crystal; space group; case; theory; remark; result; measured
Zn6Cu2CO; P4/mmm; on the lattice of Mn6Cu2CO; PBE; -; "average nearest-neighbour interatomic distance 2.097 Å; mean distance between the zinc site and the 2 closest atoms 1.963 Å"; -
MoS₂ (moly disulfide); -; nanosheet, uniaxial strain ε_yy = +1.6%, y in-plane and ⊥ shortest lattice vector; LDA; -; computed min. direct gap 1.814 eV; -
Cu3 Sn1; P6₃/mmc; -1.5% [11̄00] uniaxial strain; r²SCAN; doubtful; DOS near E_F (about ±0.2 eV) 0.275 states/eV per atom; -
ScTlS2; P63/mmc; +1.8% shear strain between [0001] and [1-100]; LDA; -; "harmonic mean of the directional hole effective masses 0.293 m0; strain energy 0.743 meV atom⁻¹; shear component of the stress tensor 0.613 GPa"; -
Cd2 Cu1 Ga1 S4; I4̄2m; (100) plane strained biaxially by -1.2%; PBE; -; average volume per atom 22.2 Å^3/atom; -
InAsO₄ (indium orthoarsenate); P3₁21; (0001) plane strained biaxially by +0.8%; PBEsol; -; "cell parameter a 5.096 Å; length of lattice vector c 12.11 Å; ρ_calc 4.640 g/cm³; average nearest-neighbour interatomic distance 1.773 Å; shortest bond length from O to its first coordination sphere 1.720 Å; maximum first-shell O–neighbour separation r_max 1.720 Å"; -
In2 Ni1 Zn1; P3̄m1; -; PBEsol; without LO-TO splitting; maximum zone-center phonon frequency (no LO-TO splitting) 269 cm⁻¹; -
anti-NiAs-type niobium(III) nitride; -; -; r²SCAN; -; "DOS near E_F (about ±0.2 eV) 0.175 states/eV per atom; average band velocity magnitude at E_F 4.579 10⁵ m/s; G_VRH 212.4 GPa; VRH-averaged elastic modulus E 526.0 GPa; C11 617.9 GPa; C12 225.8 GPa"; "NbN (phase not stated): shear modulus 156 GPa (isotropic average); NbN (ε, hexagonal, P63/mmc): Young's modulus 480 GPa"
C2 Ge1 Pb3; P3m1; -; r²SCAN; -; DOS near E_F (about ±0.4 eV) 0.188 states/eV per atom; -
C15 Be₂Ta; -; at 9 gigapascals; rSCAN; -; DOS near E_F (about ±0.2 eV) 0.545 states/eV per atom; -
Fe1 O17 Rb3 Ti7; Cm; -; PBE+U; -; net magnetization 0.18 Bohr magnetons per atom; -
La3 N3 O4 Ti2; I4̄m2; -; PBEsol0; -; computed bandgap energy 2.88 eV; -